Calculated properties

With WC, we obtain for Al3GaN2AsSb (Pmm2) (remark: doubtful: it includes the strain energy of another functional's geometry) an enthalpy of mixing ΔH<sub>mix</sub> from the Pmm2 end members Al<sub>4</sub>N<sub>2</sub>AsSb and Ga<sub>4</sub>N<sub>2</sub>AsSb of -87.61 meV atom⁻¹.